Calculated properties

titanium nitride (TiN) (Fm-3m), substrate-free layer, 2.96 nm thick, parallel to the (100) plane, 14 ML thick by PBEsol on rescaled r²SCAN geometries => g(EF), electronic density of states per atom at the Fermi level 0.399 states/(eV atom)
Ru2Al3 intermetallic (I4/mmm), oxygen atoms inserted at random interstitial positions, c = 12.0/100 per lattice site by r²SCAN on PBEsol geometries (remark: a cell changed shape, which a film might not allow) => g(EF), electronic density of states per atom at the Fermi level 0.26 states/(eV atom)
tantalum nitride (TaN) (P-6m2), Al randomly substituted for Ta, 11.8 defects per 100 lattice sites, i.e. 24% of the Ta sublattice by LDA on PBEsol geometries => g(EF), electronic density of states per atom at the Fermi level 0.29 states/(eV atom)
iridium (Ir) (Fm-3m), substrate-free layer, 0.39 nm thick, parallel to the (100) plane, 2 ML thick by r²SCAN (remark: the relaxation wasn't fully converged; magnetic here, unlike the bulk, perhaps spuriously; functionals differ widely on its moments) => g(EF), electronic density of states per atom at the Fermi level 1.30 states/(eV atom)
Rh (Fm-3m), free-standing 0.64 nm diameter [100] nanowire, 9 atoms per repeat by PBEsol on rescaled r²SCAN geometries (remark: functionals differ widely on its moments) => g(EF), electronic density of states per atom at the Fermi level 1.99 states/(eV atom)
amorphous W80O20, melt-quenched by GGA-PBEsol (remark: a learned potential made the glass) => total DOS per atom at the Fermi energy 0.60 states/(eV atom)
cobalt disilicide (CoSi2) (Fm-3m), substrate-free layer, 1.53 nm thick, parallel to the (111) plane, 15 atomic layers, Si termination top and bottom, bulk-truncated d12(Si–Co) = 0.77 Å by PBEsol on rescaled r²SCAN geometries => g(EF), electronic density of states per atom at the Fermi level 0.471 states/(eV atom)
titanium monosilicide (TiSi) (Pnma), substrate-free layer, 0.75 nm thick, parallel to the (001) plane, 12 layers of atoms, each face ending in silicon and titanium, cut 1.13 Å above the Si/Ti layer beneath by RPBE on rescaled r²SCAN geometries => g(EF), electronic density of states per atom at the Fermi level 0.716 states/(eV atom)
tungsten disilicide (WSi2) (I4/mmm), freestanding [100]-oriented nanowire, 0.57 nm in diameter,, modeled as a periodic W2Si4 cell of 6 atoms by RPBE on rescaled r²SCAN geometries (remark: partly reconstructed from the ideal cut) => g(EF), electronic density of states per atom at the Fermi level 0.321 states/(eV atom)
rhodium silicide (RhSi) (P2_13), freestanding [110]-oriented nanowire, 1.07 nm in diameter,, modeled as a periodic Rh23Si23 cell of 46 atoms by PBEsol on rescaled r²SCAN geometries => g(EF), electronic density of states per atom at the Fermi level 0.371 states/(eV atom)
Ru80B20 as a non-crystalline solid, generated by melt quenching by LDA on PBEsol geometries (remark: a learned potential made the glass) => total DOS per atom at the Fermi energy 0.87 states/(eV atom)
Au (Fm-3m), free-standing 0.95 nm thick (111) film, 4 atomic layers by PBEsol on rescaled r²SCAN geometries => g(EF), electronic density of states per atom at the Fermi level 0.301 states/(eV atom)
IrAl intermetallic (Pm-3m), freestanding [111]-oriented nanowire, 0.57 nm in diameter,, modeled as a periodic Al5Ir5 cell of 10 atoms by PBEsol + non-self-consistent spin-orbit coupling on rescaled r²SCAN geometries => g(EF), electronic density of states per atom at the Fermi level 0.756 states/(eV atom)
copper (Cu) (Fm-3m), substrate-free layer, 3.1 nm thick, parallel to the (111) plane, slab of 15 atomic layers, ordered H adlayer (9 atoms/nm²) on the top surface by r²SCAN => density of states at the Fermi energy per conductor atom 0.296 states/(eV atom)
ruthenium (Ru) (P6_3/mmc), oxygen atoms inserted at random interstitial positions, c = 6.2/100 per lattice site by LDA on PBEsol geometries => g(EF), electronic density of states per atom at the Fermi level 0.79 states/(eV atom)
molybdenum disilicide (MoSi2) (I4/mmm), freestanding [001]-oriented nanowire, 0.77 nm in diameter,, modeled as a periodic Mo9Si18 cell of 27 atoms by PBEsol on rescaled r²SCAN geometries => g(EF), electronic density of states per atom at the Fermi level 0.505 states/(eV atom)
PtAl (P213), free-standing 0.95 nm diameter [110] nanowire, 34 atoms per repeat, as Al17Pt17 by RPBE on rescaled r²SCAN geometries (remark: partly reconstructed from the ideal cut) => g(EF), electronic density of states per atom at the Fermi level 0.256 states/(eV atom)
rhodium aluminide (RhAl) (Pm-3m), freestanding [100]-oriented nanowire, 1.46 nm in diameter,, modeled as a periodic Al19Rh19 cell of 38 atoms by PBEsol + non-self-consistent spin-orbit coupling on rescaled r²SCAN geometries => g(EF), electronic density of states per atom at the Fermi level 0.288 states/(eV atom)
nickel monosilicide (NiSi) (Pnma), freestanding [010]-oriented nanowire, 0.6 nm in diameter,, modeled as a periodic Ni4Si4 cell of 8 atoms by r²SCAN => g(EF), electronic density of states per atom at the Fermi level 0.691 states/(eV atom)
nickel disilicide (NiSi2) (Fm-3m), substrate-free layer, 1.24 nm thick, parallel to the (111) plane, 12 atomic layers, Si termination top and bottom, bulk-truncated d12(Si–Ni) = 0.78 Å, ordered F adatoms (8 nm⁻²) on the top face only by RPBE on rescaled r²SCAN geometries => density of states at the Fermi energy per conductor atom 0.271 states/(eV atom)
silver (Ag) (Fm-3m), freestanding [111]-oriented nanowire, 0.77 nm in diameter,, 19 atoms per unit cell by RPBE on rescaled r²SCAN geometries => g(EF), electronic density of states per atom at the Fermi level 0.372 states/(eV atom)
calcium disilicide (CaSi2) (R-3m), Ca randomly substituted for Si, 6.1 defects per 100 lattice sites, i.e. 9% of the Si sublattice by LDA on PBEsol geometries (remark: the lattice partly rebuilt itself on relaxing; a cell changed shape, which a film might not allow) => g(EF), electronic density of states per atom at the Fermi level 0.28 states/(eV atom)
zirconium nitride (ZrN) (Fm-3m), randomly distributed N vacancies, 2.9 defects per 100 lattice sites, i.e. 6% of the N sublattice by r²SCAN on PBEsol geometries => g(EF), electronic density of states per atom at the Fermi level 0.33 states/(eV atom)
vanadium disilicide (VSi2) (P6_222), substrate-free layer, 0.63 nm thick, parallel to the (0001) plane, 3 ML thick by RPBE on rescaled r²SCAN geometries => g(EF), electronic density of states per atom at the Fermi level 0.397 states/(eV atom)
titanium disilicide (TiSi2) (Fddd), substrate-free layer, 1.24 nm thick, parallel to the (010) plane, 18-atomic-layer slab, Si termination on both sides, each truncated 0.72 Å above the underlying Ti layer, axes chosen so that a < b < c by RPBE on rescaled r²SCAN geometries => g(EF), electronic density of states per atom at the Fermi level 0.484 states/(eV atom)
ruthenium monosilicide (RuSi) (Pm-3m), freestanding [110]-oriented nanowire, 0.48 nm in diameter,, modeled as a periodic Ru3Si3 cell of 6 atoms by r²SCAN => broadened density of states at the Fermi level (EF in the band gap) 0.242 states/(eV atom)
Pd2Si (P-62m), randomly placed Pd atoms on Si sites, 3.2 per 100 lattice sites, or 10% of the Si sites by GGA-PBEsol (remark: many defects may have changed form on relaxing) => g(EF), electronic density of states per atom at the Fermi level 0.33 states/(eV atom)
Al5W (P6322), antisite disorder, long-range order parameter 0.74, where 1 is ordered and 0 random by r²SCAN on PBEsol geometries => g(EF), electronic density of states per atom at the Fermi level 0.32 states/(eV atom), excess energy per atom over the defect-free crystal 0.090 eV/atom
YAl as a non-crystalline solid, generated by melt quenching by LDA on PBEsol geometries (remark: even the perfect host changes shape in PBEsol, so it may not keep this structure; a learned potential made the glass) => total DOS per atom at the Fermi energy 0.88 states/(eV atom), energy above the Cmcm crystal 0.106 eV/atom
scandium trialuminide (Al3Sc) (Pm-3m), freestanding [100]-oriented nanowire, 1.73 nm in diameter,, modeled as a periodic Al42Sc14 cell of 56 atoms by RPBE on rescaled r²SCAN geometries => g(EF), electronic density of states per atom at the Fermi level 0.278 states/(eV atom)
aluminum (Al) (Fm-3m), substrate-free layer, 0.69 nm thick, parallel to the (111) plane, slab of 3 atomic layers, ordered H adlayer (7.3 atoms/nm²) on the top surface by PBEsol on rescaled r²SCAN geometries => density of states at the Fermi energy per conductor atom 0.477 states/(eV atom)
tantalum carbide (TaC) (Fm-3m), S randomly substituted for C, 2.9 defects per 100 lattice sites, i.e. 6% of the C sublattice by LDA on PBEsol geometries => g(EF), electronic density of states per atom at the Fermi level 0.33 states/(eV atom)